First-principles data

Compound & Symmetry & System & Functional & Remark & Result \\
\hline
Y2SbO2 & I4/mmm & - & HSE06 & without LO-TO splitting & top optical phonon 550 cm⁻¹ \\
tetragonal Ta$_3$AuZn$_2$ & P4/mmm, tetragonal & cell parameters taken from Ta$_3$CuZn$_2$ & r²SCAN & - & mean distance to the nearest neighbour 2.741 Å; mean distance from the Au site to its 12 nearest neighbours 2.861 Å \\